Computed values

With DFT-r2SCAN, we obtain for Gd4N2SeS2 in C2/m a density of states effective mass for electrons of 1.6 m0, a conduction band effective density of states Nc at 300 K of 5.2e+19 cm^-3, a CB1–CB2 separation within the CBM spin channel of 0.83 eV, an effective mass (holes) of 0.80 m0, a hole DOS effective mass of 1.2 m0 and an effective DOS Nv (T = 300 K) of 3.2e+19 cm^-3.